Formula; Space group; System; Method; Remark; Electronic density of states near the Fermi level (within about 0.4 eV) [states/eV per atom]
Ba2ScZrO6; Fm-3m; Ti substituting for Zr, 1 in 4; DFT (PBEsol); doubtful; 0.659